Formula & System & Method & Mean Ba–O(water) bond distance [Å] & Mean number of hydrogen bonds accepted from the solute by outer-shell water molecules & Mean number of H-bonds accepted by the solute from the outer waters \\
\hline
[Ba(H$_{2}$O)$_{9}$]2+ (solvent: water) & capped square antiprismatic, singlet & B3LYP-D4/C-PCM with 12 explicit outer waters & 2.904 & 16.5 & 7.5 \\